DFT results

At the r2SCAN level, chalcopyrite ZnSiAs2 (space group I-42d) shows a hole Fröhlich coupling constant of 0.12 and an electron polaron coupling constant α of 0.14.

At the r2SCAN+U and HSE06 level, MgCrSF5 (space group P-1) shows a centre of the most intense infrared absorption band of 518 cm^-1, an intensity of the strongest infrared line of 453 km/mol, a total infrared absorption intensity of 2757 km/mol and a wavenumber of the highest-lying longitudinal polar phonon of 650 cm^-1.

According to r2SCAN and PBEsol+U, AgCrHfS4 (space group Cm) has an electronic part of the relative permittivity (εel) of 10.7, a lattice contribution to the static dielectric constant of 13.2, a RI of 3.28, a double refraction of 0.513, a below-bandgap Fresnel reflectance of 0.283 and a clamped-ion polarisability of 25.9 Å³ per formula unit.

At the HSE06 + spin-orbit coupling level, holes in tetragonal scheelite BiVO4 (space group I41/a) shows a thermoelectric power (TEP) at 900 K with doping of 1e+18 per cubic centimetre of 789 uV/K, a thermoelectric power (TEP) at 900 K with doping of 1e+19 per cubic centimetre of 591 uV/K, a thermoelectric power (TEP) at 900 K with doping of 1e+20 per cubic centimetre of 392 uV/K and a thermoelectric power (TEP) at 900 K with doping of 1e+21 per cubic centimetre of 194 uV/K.

According to HSE06 + spin-orbit coupling, RuB2 (space group Pmmn) has a conductivity-to-relaxation-time ratio (undoped, a direction, 300 K) of 180 ×10¹⁸ per Ω m s, a conductivity-to-relaxation-time ratio (undoped, a direction, 600 K) of 190 ×10¹⁸ per Ω m s, a conductivity-to-relaxation-time ratio (undoped, a direction, 900 K) of 190 ×10¹⁸ per Ω m s, an intrinsic electrical conductivity in the b direction divided by the relaxation time at 300 K of 470 ×10¹⁸ per Ω m s, an intrinsic electrical conductivity in the b direction divided by the relaxation time at 600 K of 470 ×10¹⁸ per Ω m s and an intrinsic electrical conductivity in the b direction divided by the relaxation time at 900 K of 470 ×10¹⁸ per Ω m s.

At the r2SCAN + spin-orbit coupling level, Y3BiO6 (space group Cmc21) shows an intrinsic Seebeck coefficient along the a axis at 900 K of -955 uV/K, a Seebeck coefficient Sb of the undoped material at 900 K of -804 uV/K and an intrinsic Seebeck coefficient along the c axis at 900 K of 67 uV/K.

At the HSE06 + spin-orbit coupling level, hole transport in TiSi2O6 (space group C2/c) shows a thermoelectric power (TEP) at 300 K with doping of 1e+18 per cubic centimetre of 679 uV/K, a thermoelectric power (TEP) at 300 K with doping of 1e+19 per cubic centimetre of 480 uV/K, a thermoelectric power (TEP) at 300 K with doping of 1e+20 per cubic centimetre of 282 uV/K and a thermoelectric power (TEP) at 300 K with doping of 1e+21 per cubic centimetre of 94 uV/K.

According to r2SCAN, LuBi2O4Br (space group P4/mmm) has a maximum phonon frequency of 594 cm^-1, an arithmetic mean of the phonon frequencies of 252 cm^-1, a ΘD from the first moment of the phonon DOS of 484 K, a widest phononic band gap of 0 cm^-1, an E_ZPE of 46.9 meV atom⁻¹ and a heat capacity per unit mass at constant volume and 298 K of 0.232 J/g·K.